Computed values

When the neutral phosphorus vacancy (V$_{P}$) in Ru$_{2}$LaP$_{2}$ (I4/mmm, #139) (25-atom cell, from the pure elements) is calculated with PET-OMAD-S (machine-learned potential), the E$_{f}$ is 3.83 eV. When a neutral S-on-Se antisite (site 4 of 6) in Ga4Se3S (P3m1) (48-atom cell, from the pure elements) is calculated with PBEsol+D3(BJ) (remark: doubtful: it includes the strain energy of another functional's geometry), the E$_{f}$ is -0.38 eV. When neutral antisite antimony on the germanium sublattice (Sb$_{Ge}$) in GeSb$_{2}$Se$_{4}$ (R3m, #160) (28-atom cell, from the pure elements) is calculated with PBEsol (remark: doubtful: it includes the strain energy of another functional's geometry), the E$_{f}$ is 0.15 eV. When the neutral gallium vacancy (V$_{Ga}$) (site 2 of 2) in AlGa$_{2}$InSe$_{6}$ (R3, #146) (30-atom cell, from the pure elements) is calculated with PBE+D3 (remark: doubtful: it includes the strain energy of another functional's geometry), the E$_{f}$ is 3.37 eV. We ran PBE+D3(BJ) on a neutral copper interstitial defect (Cu$_{i}$) in Sn$_{2}$HfSe$_{6}$ (C2/m, #12) (27-atom cell, from the pure elements) and found that its E$_{f}$ is 0.00 eV. We ran PET-OMat-S (machine-learned potential) on neutral antisite indium on the boron sublattice (In$_{B}$) in InBP$_{2}$ (P3m1, #156) (36-atom cell, from the pure elements) and found that its E$_{f}$ is -0.74 eV. We ran PBEsol on the neutral chlorine vacancy (V$_{Cl}$) in rock salt NaCl (32-atom cell, Na-rich) and found that its E$_{f}$ is 0.76 eV. When a neutral Rb vacancy in RbLi2CaSe4 (Cm) (32-atom cell, from the pure elements) is calculated with LDA, the E$_{f}$ is 3.28 eV. When the neutral carbon self-interstitial (C$_{i}$) in Si$_{6}$CGe$_{5}$ (P3m1, #156) (36-atom cell, from the pure elements) is calculated with LDA (remark: doubtful: it includes the strain energy of another functional's geometry), the E$_{f}$ is 3.50 eV. When the neutral silicon vacancy (V$_{Si}$) (site 6 of 8) in SnGe$_{3}$Si$_{8}$ (P3m1, #156) (36-atom cell, from the pure elements) is calculated with LDA (remark: doubtful: it includes the strain energy of another functional's geometry), the E$_{f}$ is 3.07 eV. When neutral antisite sulfur on the tin sublattice (S$_{Sn}$) (site 1 of 2) in SnSSe (R3m, #160) (24-atom cell, from the pure elements) is calculated with PBEsol, the E$_{f}$ is 2.37 eV. We ran PBEsol on neutral antisite germanium on the silicon sublattice (Ge$_{Si}$) (site 2 of 9) in ordered Ge$_{0.1}$Si$_{0.9}$ (Cm, #8) (30-atom cell, Si-rich) (remark: doubtful) and found that its E$_{f}$ is -0.03 eV. When a neutral lithium interstitial defect (Li$_{i}$) in ordered Ga$_{0.5}$Al$_{1.5}$O$_{3}$ (R3, #146) (40-atom cell, from the pure elements) is calculated with PET-OMat-S (machine-learned potential), the E$_{f}$ is 0.57 eV. We ran PBEsol on the neutral zirconium vacancy (V$_{Zr}$) (site 2 of 2) in AgZr$_{3}$ (Pm$\bar{3}$m, #221) (32-atom cell, Zr-rich) and found that its E$_{f}$ is 1.87 eV. When a neutral Sb vacancy in AlSb (F-43m) (32-atom cell, Al-rich) is calculated with SevenNet-l3i5 (machine-learned potential), the E$_{f}$ is 2.38 eV. When the neutral aluminum vacancy (V$_{Al}$) in AlNb$_{2}$C MAX phase (P6$_{3}$/mmc, #194) (32-atom cell, from the pure elements) is calculated with PET-MAD-S 1.6 (machine-learned potential), the E$_{f}$ is 3.14 eV.